Computed values

gas-phase protolysis Pt(CH3)(cod)Cl + HCl → Pt(cod)Cl2 + CH4, cod: 1,5-cyclooctadiene | ωB97M-V//ωB97X-D3(BJ) | Eckart tunnelling correction κ for the highest-energy TS at 100 °C: 1.7 | Eckart tunnelling correction κ for the highest-energy TS at 200 °C: 1.4 | Eckart tunnelling correction κ for the highest-energy TS at 300 °C: 1.3 | Eckart tunnelling correction κ for the highest-energy TS at 400 °C: 1.2
bulk AlAs (F-43m) in which 3.12% of the aluminum sites are occupied by carbon (impurity density 6.8×10²⁰ cm⁻³), periodically doped with neutral impurities, r2SCAN cell parameters from before doping, excluding SOC | HSE06 on r2SCAN geometries (remark: not checked against measurements) | calculated energy gap of the pure host crystal: 2.086 eV
clean Mo(110) surface, band of the symmetric Mo-O stretch of O bonded to C and two Mo (mixed with the symmetric Mo-C stretch of C bonded to three Mo, O and W; one mode per cell) at the reacting site after the step W(CO)6 → W(CO)5* + CO*, in-plane cell area of 1.1 nm² | GGA-PBEsol (remark: not checked against measurements; the product may have lower forms) | infrared band strength per cell for out-of-plane polarisation: 0.2 km/mol
α-cristobalite SiO2(101) with 4.9 single silanols per nm², etch step (*O)ZrF3 + HCl(g) → *OH + ZrClF3(g) (HCl breaking the last Zr-O back bond; once the site has reacted with 2 HF; Zr in place of the reacting Si atom; the site also has a dative bond to *OH), 1.63 nm² cell | transition-state theory on r2SCAN+rVV10 (remark: this method missed its lab check on barriers; the products lie above the transition state) | log base 10 of the number of barrier crossings per second per open site from the gas at 25 °C and 1 Torr: 1.0 | log base 10 of the number of barrier crossings per second per open site from the gas at 250 °C and 1 Torr: 1.4 | log base 10 of the number of barrier crossings per second per open site from the gas at 600 °C and 1 Torr: 1.7 | log₁₀ of the surface reaction rate constant k (s⁻¹) from the adsorbed state at 25 °C: 5.5 | log₁₀ of the surface reaction rate constant k (s⁻¹) from the adsorbed state at 250 °C: 8.4 | log₁₀ of the surface reaction rate constant k (s⁻¹) from the adsorbed state at 600 °C: 9.9
amorphous GeSe, reaction Ge-Ge + CH3OH → Ge-OCH3 + H-Ge of one molecule with one Ge-Ge bond, at one 2.55 Å bond picked for a low transition state, with the attacked Ge bonded to 1 Se and 3 Ge, and the leaving Ge to 3 Se and 1 Ge at angles of 110°, 110° and 127° to the bond | r2SCAN+rVV10 (remark: this method missed its lab check on reaction energies; a learned potential made the glass; other bonds change too) | G(products) − G(reactants) at 25 °C with each gas at 1 bar: 1.38 eV | G(products) − G(reactants) at 400 °C with each gas at 1 bar: 2.09 eV | G(products) − G(reactants) at 900 °C with each gas at 1 bar: 2.98 eV
orthorhombic ZnMgO2 in Pmc21, #26, Bi(Zn) center, ordered phase of the alloy | r2SCAN with HSE06 band edges (remark: spin-orbit coupling matters here, and is left out; a charge may not be stable; an unsure finite-size correction; the host's gap may be too narrow) | (2+/3+) charge transition level above the VBM: 0.19 eV | (2+/3+) charge transition level below the CBM: 3.67 eV
polar orthorhombic (Pca21) Hf0.5Zr0.5O2 with La on 12.5% of the cation sites and F on 6.25% of the anion sites, stress-free, one quasi-random Hf14Zr14La4O60F4 cell | HSE (remark: not checked against measurements) | unit-cell dimension a: 5.343 Å | unit-cell edge b: 5.129 Å | lattice parameter c: 5.176 Å
surface step SiCl3OC(CH3)(CHC(CH3)(O))* → acac* + SiCl3* on the Co/Si-terminated CoSi2(110) surface, acac: acetylacetonate | rev-vdW-DF2 (remark: not checked against measurements; a lower, chelated state may have been missed) | reaction energy E_rxn, non-interacting separate adsorbates: -0.58 eV